{"compound": "scandium(II) oxide", "space_group": "#194", "method": "DFT (r2SCAN)", "phonon-limited resistivity at 300 K [μΩ cm]": 29.8}